Crystal	Symmetry	Case	Functional	Remark	Result
Sb2Te2O7	C2/m, No. 12	-	PBEsol	doubtful: two programs disagree under PBEsol	mh* (harmonic average over directions) 1.775 m0
gallium aluminum selenide (GaAlSe3)	Cc, No. 9	-	HSE06	-	mh* (harmonic average over directions) 0.564 m0
ZnMg5S5Se	R3, No. 146	-	r2SCAN	-	mh* (harmonic average over directions) 0.721 m0; Zn6S5Se–Mg6S5Se mixing energy (R3 endmembers as reference) 10.94 meV per atom
tin platinum sulfide (Sn3Pt2S10)	C2/m, No. 12	sheet, 2L	LDA	-	mh* (harmonic average over directions) 1.218 m0